- TiF3 (space group Pm-3m): GGA-PBEsol magnetization M 0.25 μ_B/atom
- MnInAl2 (space group I4/mmm): r²SCAN magnetization M 0.68 μ_B/atom
- PtNi2 (space group P-3m1), on the lattice of CoNi2: LDA (VWN) magnetization M 0.45 μ_B/atom
- Co2Pt7 (space group P-31m): HISS magnetization M 0.87 μ_B/atom
- V5MnFe4 (space group P4/mmm), +3% biaxial strain in the (001) plane: GGA-PBEsol magnetization M 0.29 μ_B/atom
- TiAu2 (space group I4/mmm), -1.5% biaxial strain in the (110) plane: AM05 (remark: doubtful: the smearing may have much effect on the result) magnetization M 0.02 μ_B/atom
- InMnVBr6 (space group P312): GGA-PBEsol magnetization M 0.78 μ_B/atom
- Pd6NiAg (space group P4/mmm), +1% uniaxial strain along [001], other dimensions held: GGA-PBEsol (remark: doubtful) magnetization M 0.16 μ_B/atom
- Pb3Mn5S8 (space group P3m1): r²SCAN (remark: not the ground state) magnetization M 1.56 μ_B/atom
- Co5In2Ni (space group R3m): GGA-PBEsol magnetization M 1.04 μ_B/atom
- CrHfCN (space group P2_1/c): HSE magnetization M 0.72 μ_B/atom
- Mn2NiO8 (space group P-3), spins up-up-down: LDA+U magnetization M 0.06 μ_B/atom
- SrCoGaO6 (space group P312): r²SCAN (remark: doubtful: two programs disagree under PBEsol) magnetization M 0.44 μ_B/atom
- BaScCoO6 (space group P312): BEEF-vdW magnetization M 0.44 μ_B/atom
- Ni2Cu4Al (space group R3m), -2.4% biaxial strain in the (0001) plane: DFT-LDA magnetization M 0.02 μ_B/atom
- Fe6GaCd (space group P4/mmm), on the lattice of Fe6GaIn: r²SCAN magnetization M 1.93 μ_B/atom